{"formula": "orthorhombic Pca2₁ Hf₀.₅Zr₀.₅O₂", "case": "(111) thin film, in-plane biaxial strain -1%, one Hf₁₆Zr₁₆O₆₄ quasirandom supercell, homogeneous ferroelectric switching with the path passing through the tetragonal polymorph", "xc": "PBEsol", "remark": "the same calculation in r2SCAN+rVV10 missed its lab check; real films switch at far lower fields", "intrinsic coercive field from the path's steepest slope (forward) [MV/cm]": 13.5, "intrinsic coercive field from the path's steepest slope (backward) [MV/cm]": 13.9}